the gas-phase reaction Hf(CH3O)3Cp + Si(OH)2(OSiH3)2 → Hf(OSi(OH)(OSiH3)2)(CH3O)3 + CpH, second reactant: a molecular model of a geminal silanol; surface modeled: silica; ωB97X-D3(BJ); ΔS$_{rxn}$ at 298 K and 1 bar -17.5 J/(mol K); ZPE contribution to the enthalpy of reaction -0.8 kJ mol⁻¹
the gas-phase silylation SiHCl3 + SiH4 → SiH3SiHCl2 + HCl; ωB97X-D3(BJ); ΔS$_{rxn}$ at 298 K and 1 bar 20.5 J/(mol K); ZPE contribution to the enthalpy of reaction -3.5 kJ mol⁻¹